Computed values

crystal	system	functional	remark	result
gas-phase dissociation MoMe2 → MoMe + CH3	-	CCSD(T)//ωB97X-D3(BJ)	not checked against measurements	BDE at 0 K 2.30 eV
amorphous SiO<sub>2</sub> with 1.4 free OH groups per square nanometre	reaction Si* + iPrOH(g) → Si(OiPr)* + H* (on O) at a top Si atom (originally bonded to 4 O), cell area 1.45 nm²	HSE06-D3(BJ)//r²SCAN+rVV10	not checked against measurements; one patch of a glass that a learned potential made; the site is in a strained three-membered ring; the surface is metastable, as it has a lower form	reaction energy of ligand uptake -2.06 eV